DFT results

| crystal | case | functional | deformation energy of the sheet [eV] |
|---|---|---|---|
| individual Y atom on a free-standing 1H-MoSe2 membrane with a defect cut from its upper face by removing one Mo and three Se atoms bonded to it | at the energy maximum along the penetration reaction coordinate | r2SCAN+rVV10 | 1.78 |
| individual Cd atom on a free-standing 1H-WSe2 membrane with a defect cut from its upper face by removing one W and three Se atoms bonded to it | at the energy maximum along the penetration reaction coordinate | r2SCAN+rVV10 | 1.34 |
| one Sc atom on free-standing monolayer InSe with one Se vacancy in the upper face | at the transition state for passing through | r2SCAN+rVV10 | 3.71 |